Simulation summary

[r2SCAN molecular dynamics] diantimony tritelluride (Sb2Te3), Sb primary knock-on atom (PKA), tetradymite structure, PKA bonded to 6 Te, 140-atom supercell at 0 K, r2SCAN+rVV10 lattice, recoil about 3° off a bond axis, pointing away from that neighbour, 3° from the nearest bond direction, 127° from the c axis, impact parameter 0.2 Å with the Te atom 3.2 Å ahead (remark: not checked against measurements): stored energy of the relaxed damage for a recoil energy of 22.6 eV = 3.05 eV, stored energy of the relaxed damage for a recoil energy of 24.8 eV = 3.36 eV
[r2SCAN] InGaAs2 (indium gallium arsenide), Ga primary knock-on atom (PKA), CuAu-ordered zinc blende, 4 As nearest neighbours, 144-atom supercell at 0 K, recoil along [0.79 -1 -0.08], 30° from the nearest bond direction, impact parameter 0.6 Å to the Ga atom 4.1 Å ahead, single trajectory, 13.1 eV recoil energy (remark: not checked against measurements): stored energy E_stored of the displacement damage after structural relaxation = 4.66 eV